{"compound": "OH-terminated Si(111) (one OH per surface Si atom)", "system": "band of the Si-O stretch of O bonded to Hf and Si (mixed with the bend of OH bonded to Si; one mode per cell) at the reacting site after the step O-H* + HfCl4 → O-HfCl3* + HCl, cell area 1.2 nm²", "method": "r2SCAN+rVV10", "remark": "an idealized termination; the product may have lower forms", "mean length of the stretching bonds [Å]": 1.646, "Cartesian force constant between the bond's two atoms (along the bond) [eV/Å²]": 23.1, "share of the named motion in the band [%]": 42}
{"compound": "β-Si3N4(0001) with 6.0 NH2 and 6.0 NH per nm²", "system": "band of the Si-N stretch of NH2 bonded to Hf and Si (the lower in wavenumber of 2 such; one mode per cell) at the reacting site after the step N-H* + N-Hf(NH2)3* → (N)2Hf(NH2)2* + NH3 (earlier: HfCl4 binds at N-H and loses Cl as HCl, then NH3 replaces the grafted group's Cl with NH2, releasing HCl (three times)), 1.5 nm² cell", "method": "DFT (PBEsol)", "remark": "the product may have lower forms", "mean length of the stretching bonds [Å]": 1.785}
{"compound": "OH-terminated α-cristobalite SiO2(101) with 4.9 single Si-OH groups per nm²", "system": "band of the Zn-O stretch of OH bonded to Zn (mixed with the Zn-O stretch of O bonded to Si and Zn; one mode per cell) at the reacting site before the step Zn-O-H* + HfCl4 → Zn-O-HfCl3* + HCl (earlier: ZnMe2 binds at O-H and loses Me as CH4, then H2O replaces the grafted group's Me with OH, releasing CH4), cell area 1.6 nm²", "method": "rev-vdW-DF2", "mean length of the stretching bonds [Å]": 1.813}
{"compound": "clean Ir(111) surface", "system": "band of the antisymmetric Mo-O stretch of O bonded to Ir and Mo (one mode per cell) at the reacting site after the step MoO2Cl2 → MoO2Cl* + Cl*, cell area 1.0 nm²", "method": "r2SCAN+rVV10", "remark": "the product may have lower forms", "mean length of the stretching bonds [Å]": 1.770, "Cartesian force constant between the bond's two atoms (along the bond) [eV/Å²]": 30.4}
{"compound": "hydroxylated (-111) surface of monoclinic HfO2 with 2.3 terminal OH/nm² and 2.3 bridging OH/nm²", "system": "band of the Si-H stretch of SiH bonded to Hf and two O (one mode per cell) at the reacting site after the step O-H* + SiH3(NSi2H6) → O-SiH3* + disilazane, cell area 1.3 nm²", "method": "r2SCAN+rVV10", "remark": "the product may have lower forms", "mean length of the stretching bonds [Å]": 1.482, "Cartesian force constant between the bond's two atoms (along the bond) [eV/Å²]": 16.6}
{"compound": "a-InGaZnO4 terminated by OH at an areal density of 6.9 nm⁻²", "system": "band of the Zr-O stretch of O bonded to two Zn and Zr (one mode per cell) at the reacting site before the step O-ZrCl3* + H2O → O-ZrCl2(OH)* + HCl (earlier: ZrCl4 binds at O-H and loses Cl as HCl), cell area 1.2 nm²", "method": "r2SCAN+rVV10", "remark": "one small patch, and a learned potential made the glass; other bonds also changed, which the equation doesn't show", "mean length of the stretching bonds [Å]": 1.923, "Cartesian force constant between the bond's two atoms (along the bond) [eV/Å²]": 19.0, "share of the named motion in the band [%]": 75}
{"compound": "clean Mo(110) surface", "system": "band of the N-C stretch of CH2 bonded to two Mo and N (mixed with the N-C stretch of CH3 bonded to N; one mode per cell) at the reacting site after the step NMe2* → MeN=CH2* + H* (earlier: NMe2 is adsorbed alone), cell area 1.1 nm²", "method": "rev-vdW-DF2", "remark": "the product may have lower forms", "mean length of the stretching bonds [Å]": 1.448}
{"compound": "(10-10) surface of AlN with one NH2 group bonded to each outermost aluminum and one hydrogen atom to each outermost nitrogen", "system": "band of the antisymmetric Hf-N stretch of NH2 bonded to Hf (2 modes per cell) at the reacting site before the step N-H* + N-Hf(NH2)3* → (N)2Hf(NH2)2* + NH3 (earlier: HfCl4 binds at N-H and loses Cl as HCl, then NH3 replaces the grafted group's Cl with NH2, releasing HCl (three times)), cell area 0.9 nm²", "method": "DFT (PBEsol)", "remark": "another conformer than in r2SCAN+rVV10", "mean length of the stretching bonds [Å]": 2.069}
{"compound": "zinc-blende ZnS(110), with one H2S for each top Zn, a third of them split into SH and H", "system": "band of the S-H stretch of hydrogen-bonded SH2 bonded to Zn (one mode per cell) at the reacting site after the step S-H* + HfCl4 → S-HfCl3* + HCl, 1.2 nm² cell", "method": "r2SCAN+rVV10", "remark": "the product may have lower forms", "mean length of the stretching bonds [Å]": 1.379, "Cartesian force constant between the bond's two atoms (along the bond) [eV/Å²]": 18.1, "hydrogen-bond length from H to S [Å]": 2.22}
{"compound": "clean W(110) surface", "system": "band of the N-H stretch of NH bonded to C and two W (one mode per cell) at the reacting site after the step aniline → NHPh* + H* (aniline dissociates at a bond to H), cell area 1.1 nm²", "method": "rev-vdW-DF2", "remark": "the product may have lower forms", "mean length of the stretching bonds [Å]": 1.028}
{"compound": "clean GaN(10-10)", "system": "band of the antisymmetric Ga-N stretch of N bonded to three Ga and Mo (the 3rd highest in wavenumber of 3 such; one mode per cell) at the reacting site after the step MoO2Cl2 → MoO2Cl* + Cl*, cell area 1.0 nm²", "method": "DFT (PBEsol)", "remark": "the product may have lower forms", "mean length of the stretching bonds [Å]": 2.024}
{"compound": "adsorbate-free monoclinic ZrO2(-111)", "system": "band of the antisymmetric C-H stretch of CH3 bonded to N (the higher in wavenumber of 2 such; one mode per cell) at the reacting site after the step SiMe3(NMe2) → SiMe3* + NMe2*, cell area 1.3 nm²", "method": "rev-vdW-DF2", "remark": "the product may have lower forms", "mean length of the stretching bonds [Å]": 1.103}